Calculated properties

At the r²SCAN level, ZnGa2GeN4 (space group I-42m) shows a ρ of 6.10 g/cm3, a signed distance to the hull of all other phases (positive above) of 6 meV/atom and a cohesive energy Ec of 4.26 eV atom⁻¹.

According to r²SCAN, the (101) surface of Ag16ScB15Se32 (space group I-4) has a γ_surf of 0.3 J/m².

According to r²SCAN, Ni3Ge2 (space group R-3m) has a ρ of 8.24 g/cm3, a signed distance to the hull of all other phases (positive above) of 6 meV/atom, a cohesive energy Ec of 4.59 eV atom⁻¹ and a D(EF) of 0.60 per eV per atom.

According to the study of doping limits (r2SCAN+rVV10, against HSE06's band edges), Al2GeS (space group I-42d) has an n-type doping limit (E_CBM − EF) of 0.085 eV and a VBM-referenced Fermi energy at the hole-doping limit of 0.34 eV.

According to the study of a defect (r2SCAN+rVV10, against HSE06's band edges), interstitial F in In4SbAs3 (space group P-43m) has a defect formation energy at mid-gap under the most favorable growth conditions of 0.72 eV and a formation energy of the interstitial with the Fermi level at midgap, referenced to the pure element of -2.92 eV.

At the r2SCAN+rVV10 level, Bi2TeS5 (space group Pmmn) shows a ρ of 5.39 g/cm3, a signed distance to the hull of all other phases (positive above) of 87 meV/atom and a cohesive energy Ec of 3.07 eV atom⁻¹.

According to r2SCAN+D4, ZrCl (zirconium monochloride) (space group R-3m) has an incompressibility of 37 GPa.

According to r²SCAN, a neutral vacancy on the N sublattice (v_N) in Ti3VN2 (space group Cmcm) has a change in net magnetic moment per vacancy of 0.98 μ_B.

At the r2SCAN+U level, ScVO4 (scandium vanadate) (space group P2/c) shows a ρ of 4.34 g/cm3 and a signed distance to the hull of all other phases (positive above) of 52 meV/atom. In experiments on ScVO4 (I41/amd), the density is 3600 kg/m³.

According to a search for hops corrected in HSE06 (with a learned potential, which alone relaxed some or all structures), BaMgF4 (barium magnesium fluoride) (space group Cmc21) (remark: here with no correction for the supercell's size) has an Em(V_F) along the lowest-barrier path (HSE06) of 0.208 eV.

At the HSE06 level, monoclinic indium tantalate shows a Nv*K* (electrons, HSE06) of 2.3, a smallest principal electron effective mass (HSE06) of 0.70 mₑ, a HSE06 conduction-band effective mass in the heavy-mass direction of 2.37 mₑ, a smallest HSE06 direct gap between the first and second conduction bands near the band edge of 0.13 eV, an assured HSE06 conduction-band complexity factor of 2.3 and an assured DOS mass md* for electrons from HSE06 of 1.88 mₑ.

At the r2SCAN+rVV10 level, BiWO4 (space group Cmcm) (remark: with spin-orbit coupling) shows a signed distance to the hull of all other phases (positive above) of 51 meV/atom.

At the r2SCANh level, Zn16ZrGe8Si7N32 (space group P1) shows a mean atomic volume of 11 Å³ per atom.

According to r2SCAN+rVV10, SrTm2O4 (space group Pnma) (remark: 4f moments left out) has a magnetic moment per atom of 0.0 μB per atom.

At the r2SCAN+rVV10 level, Sr2ZnGe2O7 (space group P-421m) shows a ρ of 4.73 g/cm3, a signed distance to the hull of all other phases (positive above) of -17 meV/atom and a cohesive energy Ec of 5.24 eV atom⁻¹.

According to r2SCAN+rVV10, TlMgCl3 (thallium magnesium chloride) (space group Pnma) has a magnetic moment per atom of 0.0 μB per atom.